Simulation summary

HfO₂:Er (Pca2₁, 6.25% cation-site substitution, 1.56% of O sites vacant for charge balance), (111) film, biaxial strain ε = 0%, one quasi-random cation arrangement in a Hf₃₀Er₂O₆₃ cell by r²SCAN+rVV10 => effective coordination number of Er 6.4, average bond length of Er 2.245 Å, effective coordination number of Hf 6.7, average bond length of Hf 2.129 Å, effective coordination number of O 3.4, average bond length of O 2.133 Å
ZrO₂:Er (Pca2₁, 6.25% cation-site substitution, 1.56% of O sites vacant for charge balance), (111) film, biaxial strain ε = -2%, one quasi-random cation arrangement in a Zr₃₀Er₂O₆₃ cell by r²SCAN+rVV10 => effective coordination number of Er 6.4, average bond length of Er 2.236 Å, effective coordination number of Zr 6.7, average bond length of Zr 2.130 Å, effective coordination number of O 3.4, average bond length of O 2.134 Å